First-principles data

1. AgPbP (space group R3m): GGA-PBEsol (remark: doubtful: the gap is so narrow that the bands may be inverted) hole mass (harmonic mean over directions) 0.246 m_e
2. LaPtAsO6 (space group P312): LDA hole mass (harmonic mean over directions) 2.335 m_e, shear modulus (Hill average) 58.35 GPa, Young's modulus (Hill average) 157.3 GPa, elastic constant C11 286.9 GPa, elastic constant C12 171.1 GPa
3. InGa3Al2P4As2 (space group Cm): r²SCAN hole mass (harmonic mean over directions) 0.239 m_e, highest zone-centre vibration of the computed cell 439.2 cm⁻¹, energy of mixing from Ga2AlP2As and In2AlP2As in the Cm structure 11.79 meV/atom
4. CaSiTeO6 (space group P312): GGA-PBEsol (remark: doubtful) hole mass (harmonic mean over directions) 3.803 m_e